DFT results

Task: estimate the MACE-MPA-0 (machine-learned potential) result for NiIrMn6N2 [P4/mmm, no. 123].
Answer: shear modulus (Hill average) 98.04 GPa, Young's modulus (Hill average) 230.3 GPa, elastic constant C11 238.3 GPa, elastic constant C12 62.34 GPa, elastic constant C13 57.45 GPa and elastic constant C33 231.3 GPa